DFT results

Calculations on the reaction O-H* + WF6 → O-WF5* + HF at a full inhibitor layer of (dimethylamino)trimethylsilane (bound by SiMe3(NMe2) + H* → SiC3H9* + C2H7N; 2.8 per nm²) on amorphous SiO<sub>2</sub> with 4.1 OH/nm² (at a gas pressure of 10 Pa, in a 1.45 nm² simulation cell) with transition-state theory on optB88-vdW//r2SCAN+rVV10 (remark: not checked against measurements; one patch of a glass that a learned potential made; the slab has a lower form; with estimated vibrations) yield a log₁₀ of the net reaction rate per surface site (s⁻¹) at 250 °C, side reactions ignored of -15.4, a log₁₀ of the net reaction rate per surface site (s⁻¹) at 400 °C, side reactions ignored of -12.2 and a log₁₀ of the net reaction rate per surface site (s⁻¹) at 550 °C, side reactions ignored of -10.2. With transition-state theory on optB88-vdW//r2SCAN+rVV10, we obtain for the reaction C4H9S* + H2 → BuSH + H* at a full inhibitor layer of butanethiol (bound by BuSH + OH* → C4H9S* + H2O; 3.0 per nm²) on hydroxylated monoclinic ZrO<sub>2</sub>(-111) facet bearing 4.5 bridging OH groups per square nanometer (at a gas pressure of 10 Pa, in a 1.33 nm² simulation cell) (remark: r2SCAN+rVV10 missed its lab check on layers' densities and losses; a higher saddle may lie on the way; the loss may only thin the layer; the reference surface relaxed to a lower form; the surface rearranged as it relaxed) a log₁₀ of the net reaction rate per surface site (s⁻¹) at 150 °C, side reactions ignored of -15.8, a log₁₀ of the net reaction rate per surface site (s⁻¹) at 250 °C, side reactions ignored of -11.2, a log₁₀ of the net reaction rate per surface site (s⁻¹) at 350 °C, side reactions ignored of -8.2 and a log₁₀ of the net reaction rate per surface site (s⁻¹) at 450 °C, side reactions ignored of -6.0. With transition-state theory on rev-vdW-DF2//r2SCAN+rVV10, we obtain for the reaction [CH3S]* + MoO2Cl2 → Cl* + [CH3S]MoO2Cl at a full inhibitor layer of methanethiol (bound by MeSH + OH* → CH3S* + H2O; 4.5 per nm²), less one molecule per cell, on amorphous Al<sub>2</sub>O<sub>3</sub> with 7.2 OH/nm² (at a gas pressure of 10 Pa, in a 1.11 nm² simulation cell) (remark: not checked against measurements; one patch of a glass that a learned potential made; the slab has a lower form; with estimated vibrations) a log₁₀ of the net reaction rate per surface site (s⁻¹) at 250 °C, side reactions ignored of 0.4, a log₁₀ of the net reaction rate per surface site (s⁻¹) at 400 °C, side reactions ignored of -0.1 and a log₁₀ of the net reaction rate per surface site (s⁻¹) at 550 °C, side reactions ignored of -0.3. Calculations on the reaction MoCl5 → MoCl4* + Cl* at a full inhibitor layer of aniline (bound by aniline + OH* → C6H6N* + H2O; 4.2 per nm²) on amorphous HfO<sub>2</sub> with 6.7 OH/nm² (at a gas pressure of 10 Pa, in a 1.19 nm² simulation cell) with transition-state theory on r2SCAN+rVV10 (remark: not checked against measurements; a surface atom is drawn up, over an unknown barrier; an unconfirmed saddle; one patch of a glass that a learned potential made; the adsorbed precursor is ionized, so this holds only at about one per cell; the product can fall back, so it assumes a further step that takes 1 s; with estimated vibrations) yield a log₁₀ of the net reaction rate per surface site (s⁻¹) at 250 °C, side reactions ignored of -13.3, a log₁₀ of the net reaction rate per surface site (s⁻¹) at 400 °C, side reactions ignored of -13.4 and a log₁₀ of the net reaction rate per surface site (s⁻¹) at 550 °C, side reactions ignored of -13.5. Calculations on the reaction O-H* + MoO2Cl2 → O-MoO2Cl* + HCl at a full inhibitor layer of acetic acid (bound by AcOH + OH* → C2H3O2* + H2O; 4.1 per nm²), less one molecule per cell, on amorphous TiO<sub>2</sub> with 4.1 OH/nm² (at a gas pressure of 10 Pa, in a 1.46 nm² simulation cell) with transition-state theory on ωB97M-V//r2SCAN+rVV10 (remark: not checked against measurements; one patch of a glass that a learned potential made; with estimated vibrations) yield a log₁₀ of the net reaction rate per surface site (s⁻¹) at 250 °C, side reactions ignored of 0.8, a log₁₀ of the net reaction rate per surface site (s⁻¹) at 400 °C, side reactions ignored of 0.4 and a log₁₀ of the net reaction rate per surface site (s⁻¹) at 550 °C, side reactions ignored of 0.2. With transition-state theory on ωB97M-V//r2SCAN+rVV10, we obtain for the reaction Hf(NO3)4 → Hf(NO3)3* + NO3* on amorphous MoO<sub>3</sub> surface bearing 4.1 OH groups per square nanometer, a model of the native oxide on Mo metal (at a gas pressure of 10 Pa, in a 1.46 nm² simulation cell) (remark: r2SCAN+rVV10 missed its lab check on sticking probabilities; a higher saddle may lie on the way; an unconfirmed saddle; an upper limit; one patch of a glass that a learned potential made; other bonds change too; the product can fall back, so it assumes a further step that takes 1 s; with estimated vibrations) a log₁₀ of the net reaction rate per surface site (s⁻¹) at 150 °C, side reactions ignored of -17.5, a log₁₀ of the net reaction rate per surface site (s⁻¹) at 250 °C, side reactions ignored of -17.0, a log₁₀ of the net reaction rate per surface site (s⁻¹) at 350 °C, side reactions ignored of -16.6 and a log₁₀ of the net reaction rate per surface site (s⁻¹) at 450 °C, side reactions ignored of -16.4. With transition-state theory on HSE06-D3(BJ)//r2SCAN+rVV10, we obtain for the reaction O-H* + HfCp(NMe2)3 → O-Hf(C5H5)(NMe2)2* + HNMe2 (HfCp(NMe2)3 = (cyclopentadienyl)tris(dimethylamido)hafnium) on amorphous WO<sub>3</sub> slab with a surface OH density of 4.1 per nm², modeling the native oxide on tungsten (at a gas pressure of 10 Pa, in a 1.46 nm² simulation cell) (remark: r2SCAN+rVV10 missed its lab check on sticking probabilities; an upper limit; no saddle was found; one patch of a glass that a learned potential made) a log₁₀ of the net reaction rate per surface site (s⁻¹) at 150 °C, side reactions ignored of 4.1, a log₁₀ of the net reaction rate per surface site (s⁻¹) at 250 °C, side reactions ignored of 4.1, a log₁₀ of the net reaction rate per surface site (s⁻¹) at 350 °C, side reactions ignored of 4.0 and a log₁₀ of the net reaction rate per surface site (s⁻¹) at 450 °C, side reactions ignored of 4.0. Calculations on the reaction Ru(tmm)(CO)3 → Ru(tmm)(CO)2* + CO (Ru(tmm)(CO)3 = tricarbonyl(trimethylenemethane)ruthenium) at a full inhibitor layer of bis(dimethylamino)dimethylsilane (bound by SiMe2(NMe2)2 + H* → SiC4H12N* + C2H7N; 1.4 per nm²) on Cu<sub>2</sub>O(100) with bridging OH at an areal density of 5.6/nm², standing in for copper's native oxide (at a gas pressure of 10 Pa, in a 1.43 nm² simulation cell) with transition-state theory on rev-vdW-DF2//r2SCAN+rVV10 (remark: not checked against measurements; with estimated vibrations) yield a log₁₀ of the net reaction rate per surface site (s⁻¹) at 150 °C, side reactions ignored of -18.4, a log₁₀ of the net reaction rate per surface site (s⁻¹) at 250 °C, side reactions ignored of -15.2 and a log₁₀ of the net reaction rate per surface site (s⁻¹) at 350 °C, side reactions ignored of -12.9. With transition-state theory on HSE06-D3(BJ)//r2SCAN+rVV10, we obtain for the reaction NH2* + EtOH → OEt* + NH3 (EtOH = ethanol) on AlN(0001), with NH2 on three in four of the top Al atoms and NH3 on the rest (1.00 nm² cell, gas at 10 Pa) (remark: r2SCAN+rVV10 missed its lab check on sticking probabilities; an unconfirmed saddle; the polar slab has an unscreened field; with estimated vibrations) a log₁₀ of the net reaction rate per surface site (s⁻¹) at 150 °C, side reactions ignored of -31.2, a log₁₀ of the net reaction rate per surface site (s⁻¹) at 250 °C, side reactions ignored of -25.4, a log₁₀ of the net reaction rate per surface site (s⁻¹) at 350 °C, side reactions ignored of -21.5 and a log₁₀ of the net reaction rate per surface site (s⁻¹) at 450 °C, side reactions ignored of -18.7. With transition-state theory on rev-vdW-DF2//r2SCAN+rVV10, we obtain for the reaction [C11H19O2]* + HfCp(NMe2)3 → NMe2* + [C11H19O2]Hf(C5H5)(NMe2)2* (HfCp(NMe2)3 = (cyclopentadienyl)tris(dimethylamido)hafnium) at a full inhibitor layer of 2,2,6,6-tetramethyl-3,5-heptanedione (enol) (bound by Hthd → C11H19O2* + ½ H2; 1.3 per nm²) on bare W(110) (1.48 nm² cell, gas at 10 Pa) (remark: not checked against measurements; from a constrained structure, not a true saddle; the final products' energy is unknown; with estimated vibrations) a log₁₀ of the net reaction rate per surface site (s⁻¹) at 150 °C, side reactions ignored of -72.7, a log₁₀ of the net reaction rate per surface site (s⁻¹) at 250 °C, side reactions ignored of -60.2 and a log₁₀ of the net reaction rate per surface site (s⁻¹) at 350 °C, side reactions ignored of -51.7. With transition-state theory on r2SCAN+rVV10, we obtain for the reaction MoCl5 → MoCl4* + Cl* at a full inhibitor layer of N,N-dimethylaniline (bound by PhNMe2 → C8H10N* + ½ H2; 2.0 per nm²), less one molecule per cell, on bare Mo(110) (1.54 nm² cell, gas at 10 Pa) (remark: not checked against measurements; an upper limit; other bonds change too; with estimated vibrations) a log₁₀ of the net reaction rate per surface site (s⁻¹) at 250 °C, side reactions ignored of 4.1, a log₁₀ of the net reaction rate per surface site (s⁻¹) at 400 °C, side reactions ignored of 4.1 and a log₁₀ of the net reaction rate per surface site (s⁻¹) at 550 °C, side reactions ignored of 4.0. With transition-state theory on HSE06-D3(BJ)//r2SCAN+rVV10, we obtain for the reaction [C2H2O2]H* + RuO4 → [C2H2O2]ORuO2(OH)* at a full inhibitor layer of acetic acid (bound by AcOH + NH2* → C2H3O2* + NH3; 4.3 per nm²), less one molecule per cell, on amorphous Si<sub>3</sub>N<sub>4</sub> with surface densities of 4.3 NH<sub>2</sub> and 4.3 NH per nm² (at a gas pressure of 10 Pa, in a 1.16 nm² simulation cell) (remark: not checked against measurements; its edge-sharing tetrahedra may be unusually reactive; its electronic state is in doubt; one patch of a glass that a learned potential made; the slab has a lower form; with estimated vibrations) a log₁₀ of the net reaction rate per surface site (s⁻¹) at 150 °C, side reactions ignored of -7.3, a log₁₀ of the net reaction rate per surface site (s⁻¹) at 250 °C, side reactions ignored of -5.8 and a log₁₀ of the net reaction rate per surface site (s⁻¹) at 350 °C, side reactions ignored of -4.8.